Computed values

Crystal; Symmetry; observed; Theory; Formation energy [eV per atom]
Na3WO4Cl; P4/nmm, #129; -; DFT-LDA; -2.28
tarapacaite (K2CrO4); -; formation enthalpy = -1403.7 kJ/mol (298 K); DFT-LDA; -2.26